| compound | space group | system | functional | average outward relaxation of the first-neighbor shell around the defect [angstrom] | largest host-atom relaxation distance [angstrom] |
|---|---|---|---|---|---|
| Fe4Co3Pd | #229 | neutral Co-on-Pd antisite, 32-atom cell | DFT (LDA) | -0.084 | 0.084 |